Pd2 Sn3 Y3 (P-62m, no. 189), (10-10) slab, 13.1 Å film / r2SCAN meta-GGA / mean nearest-neighbor separation 2.867 Å / separation of the film's two opposite outermost atomic planes 11.32 Å / minimum distance between any two atoms 2.764 Å
MgZr2 (C2/m), (10-11) surface, 10.9 Å film / DFT-LDA (remark: doubtful: it includes the strain energy of another functional's geometry) / γ_surf 1.39 J/m^2
BaCo2N2, (101) film, about 8 Å thick (on the ordered crystal's own axes), with Cu for the outermost Co / r2SCAN meta-GGA (remark: doubtful) / conduction band minimum below the vacuum level 2.70 eV
PuH3 (P-3m1) / TM / D(E) averaged from about 0.4 eV below to about 0.4 eV above E_F 0.626 states/eV per atom / largest local spin magnetic moment μ_spin 4.784 μ_B
MgVO3 (Cmcm), Ru substituting for Mg, 1 in 6 / r2SCAN meta-GGA / net μ_spin per cell 6 μ_B / largest local spin magnetic moment μ_spin 0.855 μ_B
Ta4Nb3VC8 (P2/m), neutral V-on-Nb antisite (site 1 of 2), 32-atom cell / HSE06 hybrid DFT / D(E) averaged from about 0.4 eV below to about 0.4 eV above E_F 0.313 states/eV per atom
Ir3PtAl4 (P4/mmm) / MS-PBEl / D(E) averaged from about 0.2 eV below to about 0.2 eV above E_F 0.191 states/eV per atom
KIn2ClBr2 (I4/mmm), Sr substituting for K, 1 in 5 / LAK / calculated largest eigenvalue gap in the neighborhood of the Fermi level 2.361 eV / calculated energy gap between occupied and unoccupied states 0.000 eV